1. orthorhombic HfZrGe<sub>2</sub>O<sub>8</sub> in Pmm2: PBE hole conductivity effective mass (directional harmonic mean) 1.720 m_e
2. In3AlGa2P6 in P31m, -1% biaxial strain in the (0001) plane: PBE+D4 hole conductivity effective mass (directional harmonic mean) 0.253 m_e
3. orthorhombic HfZr<sub>2</sub>SiO<sub>8</sub> in Amm2: PBE (remark: doubtful) hole conductivity effective mass (directional harmonic mean) 2.422 m_e
4. anatase titanium(IV) oxide, (100) in-plane biaxial strain of -0.8%: mBJ hole conductivity effective mass (directional harmonic mean) 1.865 m_e; vs observed: unstrained TiO2 (anatase, I41/amd): hole mass = 0.8 m_e (298 K)
5. Cu2WS4, sheet, +4% uniaxial strain in its plane, at right angles to a shortest lattice vector: PBEsol hole conductivity effective mass (directional harmonic mean) 0.570 m_e, strain energy 10.85 meV/atom, uniaxial stress as force per unit width (positive for tension) 2.089 N/m
6. hexagonal boron nitride, [11-20] axis strained by +1.6%, remaining dimensions unchanged: rev-vdW-DF2 (remark: doubtful) hole conductivity effective mass (directional harmonic mean) 0.965 m_e
7. GeSiO4 in I-4, -1.2% biaxial strain in the (110) plane: PBE (remark: doubtful) hole conductivity effective mass (directional harmonic mean) 4.828 m_e
8. B2 caesium bromide: PBEsol+D3(BJ) hole conductivity effective mass (directional harmonic mean) 0.927 m_e
9. MoSSe in P-6m2, -1.5% uniaxial strain along [11-20]: optB88-vdW hole conductivity effective mass (directional harmonic mean) 0.821 m_e
10. monoclinic Rb<sub>2</sub>N<sub>2</sub>O<sub>3</sub>Se<sub>2</sub>S in Pm: PBE (remark: doubtful) hole conductivity effective mass (directional harmonic mean) 2.981 m_e
11. GaSe, sheet: LDA (remark: doubtful) hole conductivity effective mass (directional harmonic mean) 3.175 m_e
12. YGaAl6O12 in P1: r²SCAN hole conductivity effective mass (directional harmonic mean) 4.260 m_e
13. SnO2 in C2/c: GLLB-SC (remark: doubtful) hole conductivity effective mass (directional harmonic mean) 2.218 m_e
14. β-trimagnesium diarsenide: PBE hole conductivity effective mass (directional harmonic mean) 0.163 m_e
15. B1 strontium monosulfide, uniaxial strain ε = +2% along [001]: PBEsol+D3(BJ) hole conductivity effective mass (directional harmonic mean) 0.492 m_e, strain energy 4.063 meV/atom, tension-positive uniaxial stress 2.434 GPa
16. trigonal lanthanum scandium oxide (LaScO<sub>3</sub>) in P3m1, at 2 GPa: revPBE (remark: doubtful) hole conductivity effective mass (directional harmonic mean) 1.934 m_e